Compound  Symmetry  Method  Remark  Energy of mixing ΔE$_{mix}$ (reference states: Li$_{2}$TeF$_{6}$ and Na$_{2}$TeF$_{6}$, both in space group P312) [meV per atom]
NaLiTeF6  P312  SevenNet-l3i5 (machine-learned potential)  doubtful: the cell and its end members may not have kept one structure  26.21